First-principles data

When CdAlBiTe (R3m) is calculated with r²SCAN+rVV10, the field gradient Vzz (Bi) is -5.24 ×10²¹ V/m², the field gradient's asymmetry (Bi) is 0.00, the quadrupole coupling size (Bi) is 53.4 MHz, the highest NQR line (Bi) is 8.91 MHz, the field gradient Vzz (Te) is 9.86 ×10²¹ V/m² and the field gradient's asymmetry (Te) is 0.00.
When BiTbTl$_2$Se$_4$ (P2/m, no. 10) is calculated with r²SCAN+rVV10, the nearest neighbours (Tb–Se) is 2.88 Å, the nearest neighbours (Bi–Se) is 2.94 Å and the nearest neighbours (Tl–Se) is 3.24 Å.
We ran r2SCAN on HgCu$_2$F$_4$ (C2/c, no. 15) and found that its volume is 15.2 Å³/atom.
We ran r²SCAN+rVV10 on CdH$_2$SBr$_2$ (Cmc2$_1$, no. 36) and found that its mean electron effective mass is 0.38 m_e.